DFT results

N vacancy in TiN(111)/a-HfO$_{2}$/TiN(111) with Δn_O = +5.2 nm⁻², at a depth of 1.1 Å into the electrode from interface 1, bonded to 6 Ti, 8.6×10¹³ cm⁻²; GGA-PBEsol (remark: one site in one model; includes a wider rearrangement of the stack; the oxide holds a little charge at the Fermi level; only its sign was checked against measurements); change in the barrier to electrons at the gate electrode (positive when the effective work function goes up): -0.01 eV